First-principles data

Within DFT-r2SCAN, SnSi2Ge3 [Cm] (remark: doubtful) is found to have an εs of 15.5.

Within DFT-PBEsol, RbTlSiSe₃ [P1, No. 1] is found to have an εs of 12.4.

Within DFT-PBEsol, Au₃TaS₄ [P4̄3m, No. 215] (remark: doubtful) is found to have an εs of 7.9.

Within DFT-r2SCAN, LuAl₃O₆ [R3, No. 146] is found to have an εs of 12.4.

Within DFT (LDA), cubic CaSiO₃ perovskite ((110) in-plane biaxial strain of +4.5%) is found to have an εs of 40.0. In experiments on unstrained CaSiO3 (wollastonite, P-1), the static permittivity is 6.17 (293 K).

KIrS₂ [P3̄m1, No. 164] (in the unit cell of KIrSe₂) was studied in DFT-PBEsol, where its εs equals 12.9.

Within DFT-PBEsol, SrAg₆F₈ [R3̄, No. 148] (+1.5% [11̄00] uniaxial strain) (remark: doubtful) is found to have an εs of 12.1.

Within DFT-r2SCAN, zircon-type LuVO4 [I41/amd] (+2% uniaxial strain along [110]) is found to have an εs of 11.6.

Rb₂CaCl₂I₂ [I4/mmm, No. 139] was studied in DFT (LDA), where its εs equals 7.2.

YAlF₆ [Fm3̄m, No. 225] ((001) in-plane biaxial strain of +1.5%) was studied in BLYP, where its εs equals 5.8.

Within r²SCAN+D4, Bi₃O₄Br [P4/mmm, No. 123] is found to have an εs of 35.7.

Within DFT-PBEsol, chalcopyrite ZnSiP₂ ([110] axis strained by -3%, remaining dimensions unchanged) (remark: doubtful) is found to have an εs of 12.3. In experiments on unstrained ZnSiP2 (I-42d), the static permittivity is 11.2.

Within DFT-PBEsol, Ga₅AlN₆ [Cmmm, No. 65] (+2% (001) biaxial strain, out-of-plane dimension fixed) (remark: doubtful) is found to have an εs of 77.3.

Li2Mg2AlGaO6 [C2] was studied in DFT-PBEsol, where its εs equals 13.7.

Within DFT-r2SCAN, Ba₂LuPO₆ [Fm3̄m, No. 225] is found to have an εs of 20.2.

thortveitite-type Y₂Si₂O₇ (+1.5% (100) biaxial strain, out-of-plane dimension fixed) was studied in DFT-r2SCAN, where its εs equals 8.9.